First-principles data

Crystal & System & Theory & Remark & Result \\
\hline
Si interstitial near the SiO$_{2}$/Si$_{3}$N$_{4}$ interface & 4.9 Å from interface 2 on the a-SiO$_{2}$ side, q = +4: 3 O neighbours, q = -2: 1 O + 2 Si neighbours & r²SCAN & one site in one model; shallow levels aren't counted; includes a wider rearrangement of the stack; probably a metastable form; the defect moves or rebonds away from this site; its depth differs with its charge & equilibrium charge state for E$_{F}$ = E$_{VBM}$ of a-Si$_{3}$N$_{4}$ 3 e \\
hydrogen interstitial close to the amorphous Al$_{2}$O$_{3}$/amorphous Si$_{3}$N$_{4}$ interface & amorphous Si$_{3}$N$_{4}$ layer, 2.4 Å away from interface 2, bonded to 1 nitrogen when the charge is +1 and to 1 silicon when it is -1 & r²SCAN & one site in one model; shallow levels aren't counted; its depth differs with its charge & equilibrium charge state for E$_{F}$ = E$_{VBM}$ of a-Si$_{3}$N$_{4}$ 1 e; equilibrium charge state at E$_{F}$ = E$_{C}$ in a-Si$_{3}$N$_{4}$ -1 e \\